With RPBE//rev-vdW-DF2, we obtain for H₂O* → OH* + H* on Ru(0001) precovered with 1.3 cod nm⁻² (1.59 nm² cell, cod: 1,5-cyclooctadiene) (remark: the clean surface's cell may differ in width) a transition-state destabilisation relative to the clean surface, both energies referenced to the gas (positive = less stable) of -0.06 eV.